Calculated properties

## Al₃FeTi₂ (P6₃/mmc, no. 194)
r2SCAN results
remark: doubtful: it includes the strain energy of another functional's geometry
enthalpy of formation: -0.36 eV/atom

## Cu₂FeNi (P4mm, no. 99)
rMS-RPBEl results
remark: doubtful: it includes the strain energy of another functional's geometry
enthalpy of formation: 0.02 eV/atom

## CoCu₂O₂S₂Sr₂ (I4/mmm, no. 139)
r2SCAN results
remark: doubtful: the run may have ended in a false, metastable or unconverged electronic or spin state
theoretical E_gap: 0.00 eV

## Pt₇VZn (Imm2, no. 44)
r2SCAN results
electronic density of states near the Fermi level (within about 0.4 eV): 0.712 states/eV per atom
enthalpy of mixing ΔH_mix from the I4/mmm end members VZn₈ and VPt₈: -123.3 meV/atom